Calculated properties

compound & space group & system & method & remark & result \\
\hline
reaction CoCp(CO)2(g) + 6 H2O2(g) → Co(s) + 7 CO2(g) + 17/2 H2(g) & - & - & r2SCAN+rVV10//rev-vdW-DF2 & this method missed its lab check, putting depositions too far uphill & electronic reaction energy ΔE$_r$ -16.73 eV; ΔG at 200 °C with each gas at 1 bar -22.87 eV; ΔG at 300 °C with each gas at 1 bar -23.82 eV; ΔG at 400 °C with each gas at 1 bar -24.79 eV \\
hydroxylated α-Al2O3(0001), with 15.3 bridging OH per nm² & - & ordered monolayer of the silanetriol C6H7F9O3Si (O-H* + R-Si(OH)3 → O-Si(OH)2R* + H2O, R = 1H,1H,2H,2H-perfluorohexyl), 2.56 molecules per nm², 1 per cell & rev-vdW-DF2 & not checked against measurements; the silanes aren't cross-linked & monolayer formation energy per molecule from the uncoated substrate and the vapor (negative values favorable) -0.74 eV; reaction energy per unit area relative to the uncoated surface and gas-phase molecules (negative = favorable) -1.9 eV/nm² \\
amorphous oxide of Ga and Zn in the atomic ratio 1:1 & - & O atom (bonded to 3 Ga; 2.86 Å from the defect) at an O vacancy holding one H (charge +1; as H on metal; the missing O was bonded to 1 Ga and 3 Zn; nearest metals Ga at 1.9 Å, Zn at 2.1 Å, Zn at 2.7 Å, Ga at 2.8 Å and Zn at 3.1 Å) & LAK on r2SCAN geometries & such values missed their lab check; a learned potential made the glass & ¹⁷O quadrupolar coupling constant C_Q 5.74 MHz \\
titanium monocarbide & Fm$\bar{3}$m & iron hopping between interstitial positions & r²SCAN & not checked against measurements & E$_m$ (3D) 1.25 eV; solution energy at the highest saddle point, relative to bulk Fe 7.17 eV \\
amorphous In-Ga oxide (In:Ga = 1:1) & - & O atom (bonded to 2 In and 2 Ga; 3.81 Å from the defect) at interstitial H (charge -1; as H on metal; nearest metals Ga at 1.6 Å, In at 2.0 Å, Ga at 2.7 Å, In at 2.7 Å and Ga at 3.3 Å) & HSE06 on r2SCAN geometries & such values missed their lab check; a learned potential made the glass; usually not the lowest form at this charge & ¹⁷O quadrupolar coupling constant C_Q 3.84 MHz \\
Zn_3/graphene & - & lowest flat-lying form & r2SCAN+rVV10 & - & smallest Zn-Zn separation within the cluster 2.71 Å; closest contact with a surface C atom 3.48 Å; cluster charge by Bader (QTAIM) partitioning 0.05 e; net spin magnetization of the cluster by Hirshfeld partitioning 0.0 μB; adhesion energy relative to the free cluster frozen in its supported geometry (positive = bound) 0.47 eV \\
polar orthorhombic (Pca21) ZrO2 with Sc on 6.25% of the cation sites and W on 3.12% of the cation sites & - & stress-free, one quasi-random Zr29Sc2WO64 cell & r2SCAN+rVV10 & - & mass density 6.067 g/cm³; effective polar optical phonon frequency 303 1/cm \\
S migration along the coincidence-lattice interface of Ir(111) with Si-terminated 3C-SiC(111) & - & matched at 4:3 surface cells, rotated by 30°, SiC strained by 1.9% and 1.9% & r²SCAN & this method missed its lab check; an idealized interface & migration energy of the substitutional sulfur–iridium vacancy complex along [$\bar{1}$01] 2.11 eV; migration energy of the substitutional sulfur–iridium vacancy complex along [1$\bar{2}$1] 2.11 eV; S interstitial/interstitialcy migration energy, [$\bar{1}$01] direction 1.53 eV; S interstitial/interstitialcy migration energy, [1$\bar{2}$1] direction 1.53 eV \\
zircon (ZrSiO$_4$) & - & La$_{\mathrm{Zr}}$-La$_{\mathrm{Zr}}$, charge +2, spin 2, about C2 symmetry, nucleus: La with 8 O at 2.30 to 2.73 Å, part of the defect, 4.85 Å from the atom with the most spin, mean of 2 alike & r2SCAN on HSE06 geometries & the defect's images may have set the spin's place; the isotropic part lacks core polarization & A$_{iso}$(¹³⁹La) 6.87 MHz; anisotropic ¹³⁹La hyperfine coupling constant b (A∥ = a + 2b) -3.71 MHz \\
(110)-stacked superlattice of perovskite-structured SrTiO$_3$ and SrHfO$_3$ & - & 2 and 2 cation planes in turn, stress-free & LDA & not checked against measurements & energy measured from the phase-separated perovskites 0.5 SrTiO$_3$ + 0.5 SrHfO$_3$ 81.4 meV per formula unit \\
ZB gallium(III) arsenide & - & O$_{\mathrm{As}}$-Sn$_{\mathrm{Ga}}$, in its lowest form at each charge & r²SCAN & - & V$_{rel}$ (q = 0) -10.3 Å3; rate of change of formation energy with (001) in-plane biaxial tensile strain at charge 0 54 meV/%; strain derivative of the defect formation energy for uniaxial stress along [110] (tensile strain positive), charge state 0, minimum over defect orientations -25 meV/%; maximum ∂E$_{form}$/∂ε over orientations, uniaxial tension along [110] with lateral relaxation, charge state 0 77 meV/% \\
ZrO$_2$ (polar orthorhombic, No. 29) doped with Sr and Ta on 6.25% and 12.5% of the cation sites respectively & - & stress-free, one quasi-random Zr26Ta4Sr2O64 cell & LDA & not checked against measurements & lattice constant a 5.217 Å; cell length b 5.025 Å; lattice constant c 5.071 Å \\
amorphous oxide of In and Ga in the atomic ratio 3:1 & - & Ga atom (bonded to 4 O at 1.82 to 1.89 Å) (the higher in coupling of 2 such), defect-free, quenched sample 6 & r²SCAN & such values missed their lab check; a learned potential made the glass; the sign means little, as η is near 1 & C_Q(⁷¹Ga) 25.1 MHz; quadrupole asymmetry parameter η 0.93 \\
reconstructed amorphous SiO$_2$ with free OH after addition of HF at 5.5 per nm² & - & recoil ejection of SiF2(OH) from the surface, kick along the outward normal to the group SiF2(OH) as a whole, which has 1 Si-O bond to the surface and whose Si lies 1.40 Å below the highest atom, 1.45 nm² cell at 0 K & r²SCAN & not checked against measurements; a learned potential made the glass & unrelaxed binding energy of SiF$_2$(OH) (cost of removal as a neutral unit, all atoms fixed) 7.50 eV \\
rutile SnO$_2$, clean (110) surface & - & ordered monolayer of the carboxylic acid C13H23F3O2 (R-COOH → RCOO* + H*, R = 12,12,12-trifluorododecyl, H* on a surface anion), 4.66 molecules per nm², 2 per cell & rev-vdW-DF2 & this kind of calculation missed its lab check; sensitive to the slab's thickness; such changes were mostly too negative; not every molecule is bonded to the surface; protons moved, so the layer isn't quite the equation's product & change in work function after coating, taken as the vacuum-level step with band bending neglected -0.35 eV \\
Pd at the fcc Cu Σ13 (431)[$\bar{1}$11] symmetric tilt boundary & - & substituting on the most compressed Cu site, one solute atom per 0.98 nm² & r²SCAN & this method missed its lab check & segregation energy from substitutional solution in bulk copper (negative when the solute is bound) 0.06 eV \\
gas-phase dissociation PtCp2 → PtCp + Cp & - & - & PBE0-D3(BJ)//ωB97X-D3(BJ) & not checked against measurements & ΔE$_{diss}$(0 K) 3.37 eV \\
m-HfO$_2$(010) sandwiched by W(110) electrodes & - & W atom (bonded to 1 O at 2.31 Å and 10 W at 2.58 to 3.25 Å; bonded to the added O; 2.2 Å into the electrode from the electrode's outer plane) at interstitial O (2.5 Å into the electrode from the electrode's outer plane) in a stack & LAK ΔSCF on r2SCAN geometries & atoms' shifts narrowly missed their lab check; one small model of the interface & W 4f7/2 BE (vs. E$_F$, calibrated to one measured line) 31.42 eV; W 4f CLS vs. the average BE in the defect-free electrode interior 0.34 eV \\
zinc-blende gallium(III) phosphide & - & point defect Ge$_{\mathrm{P}}$, charge 0, spin 1/2, about C1 symmetry, nucleus: P with 4 Ga at 2.36 to 2.39 Å, 3.81 Å from the atom with the most spin & HSE06 & sensitive to the k-mesh; the isotropic part lacks core polarization & ³¹P isotropic hyperfine interaction a$_{iso}$ 30.0 MHz; ³¹P dipolar HFC A$_{dip}$ (A∥ = A$_{iso}$ + 2A_dip) 20.1 MHz \\
gas-phase ion-pair formation e⁻ + Ni(vtms)(CO)3 → Ni(CO)3⁻ + SiMe3(vinyl)⁺ + e⁻ & - & vtms: vinyltrimethylsilane & r2SCAN-D4//ωB97X-D3(BJ) & not checked against measurements; the double hybrid and the other functionals disagree & minimum energy thermochemically required for the reaction at 0 K 8.29 eV \\
GaN (10$\bar{1}$0) surface, otherwise clean & - & reaction N2H4(g) + C2H5* → N2H3* + C2H6(g) (exchange with a surface group; the molecule's H atom bonds to the surface group's C atom, and the rest of the molecule stays on the surface) at a surface Ga atom, a neighbouring N bears H, 1.32 nm² cell & transition-state theory on HSE06-D3(BJ)//r2SCAN+rVV10 & not checked against measurements & common logarithm of the barrier-crossing frequency per free site, in s⁻¹, from the gas at 1 Torr and 700 °C 1.7; common logarithm of the barrier-crossing frequency per free site, in s⁻¹, from the gas at 1 Torr and 900 °C 1.7; common logarithm of the barrier-crossing frequency per free site, in s⁻¹, from the gas at 1 Torr and 1100 °C 1.8; base-10 logarithm of the rate constant (s⁻¹) at 700 °C, with the adsorbed state as the initial state 3.5; base-10 logarithm of the rate constant (s⁻¹) at 900 °C, with the adsorbed state as the initial state 5.2; base-10 logarithm of the rate constant (s⁻¹) at 1100 °C, with the adsorbed state as the initial state 6.5 \\
luzonite-type AlGa$_3$As$_4$ & - & point defect F$_{\mathrm{i}}$, an ordered alloy & HSE06 & a lower state may be missing; this method missed its lab check & (1+/1-) CTL above the VBM 0.26 eV; (1+/1-) CTL below the CBM 1.42 eV \\
thermal ALD of CuAl on Al/Cu-terminated η2-CuAl(001) (axes b < c < a) from Cu(hfac)2, then AlH3(N(CH3)3) & - & doses: 10 Pa for 2 s then 100 Pa for 10 s, with 5 s purges, hfac: hexafluoroacetylacetonate & a mean-field microkinetic model on optB88-vdW//rev-vdW-DF2 (worse than guessing on published processes) & this model missed its lab check; the precursor already loosens a ligand as it lands; the model has no sink for the precursor's carbon, so any that stays limits growth; some by-products' volatility is assumed; saturation is unsure, as dense layers rebuild the surface; the cycles deposit an excess of the co-reactant's metal, with solid Al2O3 favoured; the co-reactant alone keeps depositing its own metal; not yet steady & net Al atom uptake per ALD cycle at 300 °C 1.8e+06 atoms/nm²; net Cu atom uptake per ALD cycle at 300 °C 0.018 atoms/nm² \\
Ta$_4$N$_5$ & I4/m & point defect Ni$_{\mathrm{N}}$, the lowest of the inequivalent sites, rich limits set by the pure elements or spontaneous vacancies, ignoring other compounds & optB86b-vdW on r2SCAN geometries & not checked against measurements & defect formation energy of dissolved Ni, Ta-rich chemical potentials, bulk Ni reference 0.85 eV; defect formation energy of dissolved Ni, N-rich chemical potentials, bulk Ni reference 2.89 eV \\